Simulation summary

O vacancy in the vicinity of the a-InGaZnO$_4$/a-SiO$_2$ interface (model no. 2), 1.8 Å into the amorphous SiO2 from interface 2, at a site bonded to 1 In + 1 Si by HSE06 (remark: one site in one model; one charge is only metastable; not converged with the cell's size; this method missed its lab check; includes rebonding) → vertical transition level relative to the a-InGaZnO$_4$ valence band maximum, q = +1 → +2 0.48 eV, ionic relaxation energy in charge state +2 after a vertical transition from charge state +1 2.91 eV, mass-weighted displacement ΔQ between charge states +2 and +1 11.6 amu^½ Å